DFT results

r²SCAN run on 6H-BaFeO3 (space group P63/mmc), B substituting for O (site 1 of 2), 1 in 18 finished: length of lattice vector a = 5.728 Å, lattice parameter c = 14.47 Å, ⟨d⟩ from the doped site to its 2 NNs = 1.322 Å, atomic volume change ΔΩ/Ω0 = 10.08 %
r²SCAN run on Rb2K2HgP2 (space group R-3m) finished: length of lattice vector a = 5.734 Å, lattice parameter c = 28.07 Å
r²SCAN run on Ti6Ga2N (space group P4/mmm) finished: length of lattice vector a = 4.076 Å, lattice parameter c = 8.009 Å
r²SCAN run on Ta4In (space group I4/m) finished: length of lattice vector a = 7.332 Å, lattice parameter c = 3.495 Å, crystal density = 14.82 g/cm3, ⟨dNN⟩ = 2.850 Å, smallest interatomic separation = 2.825 Å